First-principles data

DFT (PBE) predicts that titanium diboride in R-3m has a calculated density of 4.11 g/cc, a cohesive energy of the solid of 6.60 eV atom⁻¹ and a DOS at E$_F$ of 0.39 per eV per atom. Experiment gives TiB2 (AlB2 type, P6/mmm) a density of 4.52 g/cm³ (X-ray density). Experiment gives TiB2 (P6/mmm) a cohesive energy of 445 kcal/mol (derived from formation enthalpy at 298 K). r2SCAN+U predicts that F$_5$KMo$_2$Te in P4/mmm has a formation energy of -2.19 eV atom⁻¹.